First-principles data

Rh in #225 (in tension along [211], other stresses relaxed) was studied in r2SCAN (remark: run without spin, though a magnetic state lies lower at the highest stress; past the first instability in r2SCAN), where its frequency of the softest non-translational phonon mode in a small supercell under 10% tensile strain (negative values denote imaginary modes) equals -1.93 THz and its frequency of the softest non-translational phonon mode in a small supercell under 12.5% tensile strain (negative values denote imaginary modes) equals -2.59 THz.
gaseous Co(CO)2(NO)(py) (name: dicarbonyl(nitrosyl)(pyridine)cobalt) was studied in ωB97X-D3(BJ), where its center–ligand internuclear distance R(Co–C) equals 1.839 Å, its shortest central atom–ligand distance d(Co–N) equals 1.715 Å, its longest centre–ligand distance r_max(Co–N) equals 2.088 Å, its C–Co–C interatomic angle equals 104 °, its θ_min(C–Co–N) equals 100 ° and its largest carbon–cobalt–nitrogen bond angle equals 119 °.
As(O) in bixbyite In2O3 in #206 (charge +2, spin 1/2, about C1 symmetry, nucleus: In with 4 O at 2.06 to 2.17 Å and 1 As at 2.43 Å, 2.43 Å from the atom with the most spin) was studied in HSE06 (remark: this charge is never the stable one; the isotropic part lacks core polarization), where its A_iso(¹¹⁵In) equals -110 MHz and its axial component of the ¹¹⁵In hyperfine tensor, (A∥ − a_iso)/2 equals 3.85 MHz.
Bi on Al's site in alpha-Al2O3 in R-3c (net spin 1 μB at charge +1 and 0 μB at charge 0) was studied in DD-r2SCAN (remark: such barriers missed their lab check, and real ones can be far lower), where its hole capture barrier E_b (classical, CCD, initial charge state q = 0) equals 1.72 eV and its Marcus-theory energy barrier to hole capture, initial charge 0 equals 1.23 eV.
Within DD-RSH-CAM, Ir(Pb) in ordered PbZr0.5Ti0.5O3 in #160 (on the 3a site with 9 O neighbours at a mean 2.77 Å) is found to have a d_NN(Ir–O) at q = +4 of 1.83 Å, an Ir off-site displacement, q = +4 of 0.51 Å, a d_NN(Ir–O) at q = +2 of 1.87 Å, an Ir off-site displacement, q = +2 of 1.41 Å, a d_NN(Ir–O) at q = +1 of 1.95 Å and an Ir off-site displacement, q = +1 of 1.35 Å.
Within rev-vdW-DF2//r2SCAN+rVV10, HCOOH on an unpassivated Si0.5Ge0.5(100) film surface, buckled dimers, primitive (2×2) reconstruction (coverage 0.82 per nm², intact) (remark: the same calculation in r2SCAN+rVV10 missed its lab check; one random arrangement of the alloy) is found to have an energy of adsorption, negative when adsorption is favorable of -0.98 eV.
A C atom (bonded to 2 H and 2 C; one of 2 alike) of intact adsorbed butanal on amorphous Si2N2O slab with 1.7 NH2/nm², 3.4 OH/nm² and 3.4 NH/nm² on its surface (coverage 0.85 per nm²) was studied in r2SCAN on r2SCAN+rVV10 geometries (remark: one small patch, and a learned potential made the glass; the surface is metastable, as it has a lower form), where its ground-state q_Bader(C) equals 0.08 e, its net Bader charge of the core-ionized carbon atom, core-hole charge included equals -1.06 e, its increase in the adsorbate's Bader electron population with the core hole (an overestimate of the charge transfer) equals 0.14 and its CLS_max − CLS_min for C 1s over like atoms (initial state) equals 0.05 eV.
An N atom (in C8H24N4Ta; bonded to 2 C and Ta; one of 4 alike) of the adsorbed product of the step O-H* + Ta(NMe2)5 → O-Ta(NMe2)4* + HNMe2 on hydroxylated (001) face of anatase-phase TiO2 bearing 4.7 terminal OH groups per square nanometer (coverage 0.78 per nm²) was studied in PBEsol ΔSCF on r2SCAN+rVV10 geometries (remark: not checked against measurements; the real surface's full reconstruction is left out; the product may have lower forms), where its ΔBE(N 1s) referenced to N with 2 C neighbors and one Ta neighbor in gaseous Ta(NMe2)5, 5-atom average equals 0.77 eV.